Simulation summary

optB88-vdW//rev-vdW-DF2 run on the reaction CH3CH(CH3)NC(CH3)NC(CH3)CH3* → CH3CH(CH3)NC(CH3)N* + CH3CCH3* on Al/Cu-terminated θ-CuAl2(101) (remark: the same calculation in rev-vdW-DF2 missed its lab check) finished: activation barrier relative to the adsorbed reactant = 0.87 eV, transition-state energy relative to the gas-phase reactant = -1.50 eV
optB86b-vdW on r2SCAN geometries run on OsAl (Pm-3m), Sn(Al) defect (remark: not checked against measurements) finished: solution energy of Sn relative to bulk Sn and bulk Al = 1.93 eV